{"compound": "Zr6N", "space_group": "P-31m", "method": "DFT (LDA)", "N(E) within ~0.2 eV of EF [states/eV per atom]": 0.912}
{"compound": "AgHfPdSn", "space_group": "F-43m", "method": "hybrid DFT (HSE06)", "C44 [GPa]": 64.19, "ν_VRH": 0.424}
{"compound": "CrMn2Ni", "space_group": "Fm-3m", "system": "+2.4% biaxial strain in the (001) plane", "method": "PET-OMat-S (machine-learned potential)", "remark": "without LO-TO splitting", "highest phonon wavenumber at q = 0 (without LO–TO splitting) [cm^-1]": 238}
{"compound": "manganese hexafluorotitanate", "space_group": "Fm-3m", "system": "+1% uniaxial strain along [111]", "method": "PBEsol+DMFT", "largest lasting magnetic moment of any d shell in the paramagnetic regime [Bohr magnetons]": 4.906, "largest instantaneous d-shell magnetic moment [Bohr magnetons]": 4.915}
{"compound": "ScYN2", "space_group": "P4/nmm", "method": "rSCAN", "remark": "doubtful", "average electron effective mass [m0]": 0.23}
{"compound": "YLuSi2O7", "space_group": "C2", "method": "hybrid DFT (HSE06)", "remark": "doubtful", "mh* (harmonic average over directions) [m0]": 2.458}
{"compound": "LaNaNbO6Sc", "space_group": "R3", "method": "EV93", "average electron effective mass [m0]": 2.78}
{"compound": "La2AgIn3", "space_group": "P3m1", "system": "at 6 GPa", "method": "HISS", "theoretical bandgap energy [eV]": 0.00}